First-principles data

| Formula | Method | Remark | Segregation energy from the energetically most favorable site in bulk copper (negative if exothermic) [eV] |
|---|---|---|---|
| Zr transport along the Σ9 (221) symmetric [1-10]-tilt grain boundary in face-centered cubic Cu | RPBE | the same calculation in r2SCAN missed its lab check | -0.72 |